Calculated properties

Sc₃BiAs₄O₁₆ (P2)
functional: DFT-r2SCAN
average distance between Bi and its 8 nearest neighbours: 2.439 Å
average distance between Sc and its 8 nearest neighbours: 2.283 Å